Computed values

With HSE06, we obtain for a Cl–Zr defect pair (Cl_{O}–Zr_{Al}) in alpha-Al₂O₃ (space group R3̄c, No. 167) a trap level E_t − E_v (2+/+) of 5.44 eV, a trap depth E_c − E_t (2+/+) of 2.67 eV, a trap level E_t − E_v (+/0) of 6.62 eV and a trap depth E_c − E_t (+/0) of 1.48 eV.
With HSE06, we obtain for a vacant O site (Va_{O}) in double perovskite ScSr₂SbO₆ (space group P2₁/c, No. 14) (4e Wyckoff site, (x, y, z) = (0.31, 0.23, 0.03)) (remark: further charges may be stable) a trap level E_t − E_v (2+/0) of 2.66 eV and a trap depth E_c − E_t (2+/0) of 3.05 eV.
Calculations on a vacant F site (Va_{F}) in Mg₂CaSrF₈ (space group I4̄, No. 82) (on the 8g position, fractional coordinates 0.18, 0.75, 0.83) with r2SCAN with HSE06 band edges (remark: From another starting structure this defect rearranged the whole cell, so a lower form exists, its energies are upper limits, and its levels may be wrong) yield a trap level E_t − E_v (+/0) of 7.61 eV, a trap depth E_c − E_t (+/0) of 1.54 eV, a trap level E_t − E_v (0/-) of 7.62 eV and a trap depth E_c − E_t (0/-) of 1.53 eV.
Calculations on a vacant F site (Va_{F}) in Zr₆SrO₂F₂₂ (space group P6₃mc, No. 186) (Wyck. 2a, frac. coords. 0 0 0.31) with r2SCAN with HSE06 band edges (remark: The perfect crystal gains by a distortion that a defect or a carrier set off in another calculation, so it is probably unstable at 0 K, and these numbers are for the undistorted form; Its formation energy is below zero at every Fermi level, so either the crystal takes up this defect in bulk, or a competing phase that would limit it isn't listed) yield a trap level E_t − E_v (+/0) of 5.53 eV and a trap depth E_c − E_t (+/0) of 1.25 eV.